First-principles data

Crystal	Symmetry	System	Functional	Result
AuAgSn4	Imma	-	DFT-PBEsol	cell volume per atom 25 Å^3/atom
KTlO	C2/m	under uniaxial strain of -3.6% in the [010] direction, other dimensions fixed	evGW@r2SCAN	computed band gap E_g 2.4 eV